Simulation summary

- Ga2NP in P-6m2: MACE-MPA-0 (machine-learned potential) (remark: doubtful: it includes the strain energy of another functional's geometry) heat of formation 0.28 eV/atom
- Ti7NiSi8 in Pm: MACE-MPA-0 (machine-learned potential) heat of formation -0.67 eV/atom
- ordered Mg2Hf0.5Ti0.5O4 in C2/m: GGA-PBEsol heat of formation -3.05 eV/atom
- Mn3Al2VO8 in C2/m: PBE+U heat of formation -2.55 eV/atom
- In2GaAlS6 in R3: GGA-PBEsol (remark: doubtful: it includes the strain energy of another functional's geometry) heat of formation -0.68 eV/atom
- Ta2S5 in Pmm2: RPBE (remark: doubtful: it includes the strain energy of another functional's geometry) heat of formation -0.52 eV/atom
- SrCuOS in Pm: DFT-LDA heat of formation -1.51 eV/atom
- ordered GaSb0.5As0.25P0.25 in P-42m: PBE+D3(BJ) (remark: doubtful: it includes the strain energy of another functional's geometry) heat of formation -0.19 eV/atom